compound & symmetry & case & functional & remark & result \\
\hline
tetragonal strontium titanate & - & Co substituting for Ti (CoTi), spin state with total moment 1 μB for defect charge 0 and 2 μB for defect charge -1, metastable form of the defect at charge -1 & HISS & the spin is unsure; a lower electronic state was found; depends on the cell's size; may include a distortion of the host itself; such values missed their lab check & vertical optical emission energy, conduction band to defect, charge 0 before capture 1.32 eV; vertical defect-to-conduction-band transition energy, initial charge -1 3.97 eV; E$_{em}$^vert (h⁺ capture, initial q = -1) 0.09 eV; vertical photoionization energy for hole emission from charge state 0 2.74 eV \\
wurtzite gallium nitride & - & Sc–Be complex ($\mathrm{Sc_{Ga}}$–$\mathrm{Be_{i}}$), charge +2, Cs symmetry, local vibrational mode: the 3rd highest of 7, mostly of atoms other than the defect's Be, in a phonon gap & HSE06 at r2SCAN's lattice & its lab check passed, but had no case like this & ω$_{harm}$ 504 1/cm \\
MgO(100), initially bare, with O swapped for 2 F at 0.7 nm⁻² & - & recoil ejection of F from the surface, fluorine at a depth of 1.86 Å from the slab's highest atom, attached through 5 F–Mg bonds, recoiling perpendicularly outward, 0 K, 1.41 nm² cell & r2SCAN meta-GGA & not checked against measurements & rigid dissociation energy for loss of neutral F (no atoms relaxed) 7.54 eV \\
palladium monosilicide (PdSi) & Pnma & free-standing (010) slab, 0.52 nm thick,, conduction along [001] at 300 K, 3 atomic planes thick & PBEsol + non-self-consistent spin-orbit coupling on rescaled r2SCAN geometries & not checked against measurements & ballistic conductance per unit width G/W 3.39 G₀/nm; G$_{ballistic}$/A 0.510 ×10¹⁵ S/m²; ballistic conductance per unit area relative to bulk 1.10; σ/σ$_{bulk}$ in the constant relaxation time approximation with τ = τ$_{bulk}$ 0.746 \\
α-cristobalite SiO$_2$(101) surface with 4.9 OCH$_3$ groups per nm² & - & N atom (in NH2; bonded to 2 H, and to C of the surface; accepting an H bond from O, donating an H bond to O) of reacted NH3 (split into CH5N (with CH3 from the slab, with no bond to the surface) and H (on O)), 0.61 nm⁻² coverage & PBEsol ΔSCF on r2SCAN+rVV10 geometries & its lab check passed, but had no case like this; other products may be lower & N 1s BE (vs. E$_{vac}$ of the adsorbate-free surface, one-point calibration to experiment) 404.44 eV \\
layer of atomic O on the Rh(100) surface & - & O at a coverage of 5.2 × 10¹⁸ atoms m⁻² & r2SCAN+rVV10 on rescaled rev-vdW-DF2 geometries & the same calculation in rev-vdW-DF2 missed its lab check on pure metals & mean adsorption energy per adsorbed O atom with respect to gaseous H$_2$O minus H$_2$, negative = exothermic 0.32 eV \\
2H-WSe2 & P63/mmc & vacancy of Se, net spin 0 μB at charge 0 and 1 μB at charge -1 & r2SCAN meta-GGA & from an extrapolated curve; such barriers missed their lab check, and real ones can be far lower & height of the crossing point above the initial-state minimum in the configuration coordinate diagram, electron capture at q = 0 0.00 eV \\
F interstitial in amorphous In-Ga-Zn-O (In:Ga:Zn = 1:4:1) & - & mean across sites & HISS + transition-state theory with r2SCAN prefactors & a learned potential made the glass; not checked against measurements; a lower hop is often missed; one hop doesn't show how mobile it is & log10 k$_{hop}$ for F relocating by its lowest-barrier hop, k in s⁻¹, q = -1, 100 °C -2.8; log10 k$_{hop}$ for F relocating by its lowest-barrier hop, k in s⁻¹, q = -1, 250 °C 1.7; log10 k$_{hop}$ for F relocating by its lowest-barrier hop, k in s⁻¹, q = -1, 400 °C 4.2 \\
amorphous form of Ga$_2$O$_3$ & - & Ga atom (bonded to 5 O; 3.48 Å from the defect) at an O vacancy with one H 2.5 Å away (charge -1; as H on metal; the missing O was bonded to 3 Ga; the metals nearest to the vacant site are Ga at 1.1 Å, Ga at 1.6 Å, Ga at 2.5 Å, Ga at 3.1 Å and Ga at 3.4 Å) & LAK on r2SCAN geometries & such values missed their lab check; a learned potential made the glass; metals trap two of the electrons & ⁷¹Ga NMR quadrupolar coupling parameter C_Q 13.9 MHz \\
amorphous In-Ga-Zn oxide (In:Ga:Zn = 3:1:1) & - & O atom (bonded to 1 In, 1 Ga and 2 Zn; to 2 In, 1 Ga and 2 Zn without the defect; 2.73 Å from the defect) at interstitial H (charge -1; as H on metal; nearest metals Zn at 1.7 Å, In at 1.8 Å, Zn at 2.8 Å, Ga at 3.1 Å and In at 3.2 Å) & LAK on r2SCAN geometries & such values missed their lab check; a learned potential made the glass; usually not the lowest form at this charge & ¹⁷O quadrupolar coupling constant C_Q 2.87 MHz \\
niobium diboride (NbB$_2$) & P6/mmm & Rh diffusing by the vacancy mechanism, substituting for Nb, as a complex with a vacant Nb site & PBEsol on r2SCAN geometries & the same calculation in r2SCAN missed its lab check & activation energy of diffusion at a fixed vacancy concentration 4.91 eV \\
m-hafnium oxide & - & Sc–Cu complex ($\mathrm{Sc_{Hf}}$–$\mathrm{Cu_{i}}$), in the q = +2 charge state & r2SCAN meta-GGA & - & average Bader charge of 2 O atoms 1.6 Å from the defect center -1.16 e; Q_O (Bader, single atom at r = 2.0 Å from the defect centre) -1.36 e; Q_O (Bader, single atom at r = 2.4 Å from the defect centre) -1.35 e; Q_O (Bader, single atom at r = 2.7 Å from the defect centre) -1.29 e; average Bader charge of 2 O atoms 2.8 Å from the defect center -1.18 e; Q_O (Bader, single atom at r = 3.0 Å from the defect centre) -1.34 e \\
rearranged amorphous Si$_3$N$_4$ with NH$_2$ and NH groups & - & one impact of a neutral 25 eV He atom, incident along the normal, aimed at a point 0.1 Å from the highest Si atom, on a line that passes 0.60 Å from H 0.7 Å above the top and 0.66 Å from N at the top, slab at 0 K, at the moment of the greatest force on the projectile & PBEsol on r2SCAN geometries & not checked against measurements; one trajectory, not a mean; a learned potential made the glass & relative potential energy (reference: substrate at rest, projectile far from the surface) 10.20 eV \\
indium gallium zinc oxide (ZnInGaO$_4$) & R3m & K substituting for In (KIn), ordered model, q = -2, n$_{def}$ = 1×10²⁰ cm⁻³, without phonon-carrier scattering & r2SCAN + T-matrix and Boltzmann transport & this method missed its lab check on dopants that give free carriers; the defect's scattering is probably a little low; the real, disordered material conducts heat much less well & average inverse relaxation time for phonon-defect scattering at 0.5 THz 0.032 ns⁻¹; average inverse relaxation time for phonon-defect scattering at 1 THz 0.44 ns⁻¹; average inverse relaxation time for phonon-defect scattering at 1.5 THz 2.0 ns⁻¹; average inverse relaxation time for phonon-defect scattering at 2 THz 4.8 ns⁻¹; average inverse relaxation time for phonon-defect scattering at 3 THz 51 ns⁻¹; average inverse relaxation time for phonon-defect scattering at 4 THz 49 ns⁻¹ \\
a-In–Ga–Zn–O with cation ratio In:Ga:Zn = 1:3:6 & - & In atom (bonded to 6 O; 3.80 Å from the defect) at an O vacancy (charge 0; the missing O was bonded to 2 Ga and 1 Zn; nearest metals Ga at 1.0 Å, Ga at 2.0 Å, Zn at 2.4 Å, Zn at 3.1 Å and Zn at 3.6 Å) & r2SCAN meta-GGA & not checked against measurements; a learned potential made the glass; with the core hole its sign may differ & initial-state contribution to the In 1s binding energy shift from the average over In atoms in the defect-free film -0.05 eV; initial-state In 1s core-level binding energy shift relative to the same atom in the defect-free structure 0.23 eV \\
gas-phase ion-pair formation e⁻ + TaF4(SMe) → TaF3(SMe)⁺ + F⁻ + e⁻ & - & - & CCSD(T)//ωB97X-D3(BJ) & not checked against measurements & thermodynamic energy threshold E$_{thr}$ at 0 K 9.60 eV \\